Sn3Se2O4 in C2 / HSE06@PBE / calculated band gap Eg 1.65 eV
VRu2NbO8 in Pm, at the lattice parameters of VTa2NbO8 / DFT (PBEsol) / calculated band gap Eg 0.00 eV
InGaAlSb3 in Imm2 / r2SCAN meta-GGA / calculated band gap Eg 0.64 eV
GaY2As3 in Cmcm, at 6 GPa / DFT-LDA / calculated band gap Eg 0.00 eV